First-principles data

## SrZnPu2N4 (space group Cmcm)
r²SCAN results
energy separation between the spin-up and spin-down valence band maxima: 1.11 eV
opposite-spin conduction band edge above the CBM: 0.94 eV

## Li2UNpN4 (space group I-4m2)
r²SCAN results
energy separation between the spin-up and spin-down valence band maxima: 0.98 eV
opposite-spin conduction band edge above the CBM: 0.08 eV

## NaLi3U2S6 (space group C2/m)
r²SCAN results
energy separation between the spin-up and spin-down valence band maxima: 1.38 eV
opposite-spin conduction band edge above the CBM: 0.96 eV

## lacunar spinel GaMo4Se8
r²SCAN results
energy separation between the spin-up and spin-down valence band maxima: 0.08 eV
opposite-spin conduction band edge above the CBM: 0.75 eV

## PuNCl (space group R-3m)
r2SCAN+rVV10 results
energy separation between the spin-up and spin-down valence band maxima: 0.71 eV
opposite-spin conduction band edge above the CBM: 1.07 eV

## CuNpBr6 (space group C2)
r2SCAN+U+rVV10 results
energy separation between the spin-up and spin-down valence band maxima: 0.40 eV
opposite-spin conduction band edge above the CBM: 1.90 eV

## Au2NpBr6 (space group C2/c)
r2SCAN+rVV10 results
energy separation between the spin-up and spin-down valence band maxima: 0.03 eV
opposite-spin conduction band edge above the CBM: 0.90 eV

## Ba2HgPuS5 (space group Cc)
r2SCAN+rVV10 results
energy separation between the spin-up and spin-down valence band maxima: 0.13 eV
opposite-spin conduction band edge above the CBM: 1.20 eV

## LaCu2PuO2S2 (space group P4mm)
r²SCAN results
energy separation between the spin-up and spin-down valence band maxima: 0.98 eV
opposite-spin conduction band edge above the CBM: 0.78 eV